Simulation summary

The B interstitial in GaAs was studied in HSE, where its nearest-neighbour B–Ga distance, charge state +1 equals 1.94 Å and its nearest-neighbour B–Ga distance, charge state -1 equals 1.98 Å.

Within r²SCAN, B on O's site in α-Ga2O3 (R-3c) is found to have a nearest-neighbour B–Ga distance, charge state -1 of 1.96 Å, a B off-site displacement, q = -1 of 0.08 Å, a nearest-neighbour B–Ga distance, charge state -2 of 1.93 Å and a B off-site displacement, q = -2 of 0.03 Å.